Calculated properties

With r2SCAN+rVV10, we obtain for Ni3Sn (I4/mmm, no. 139) an energy of formation of -0.13 eV per atom. As measured, Ni3Sn (P63/mmc) has a formation enthalpy of -97.3 kJ/mol (298 K). Calculations on OsAl2B2 (P4/mbm, no. 127) with PBEsol yield an energy of formation of -0.25 eV per atom.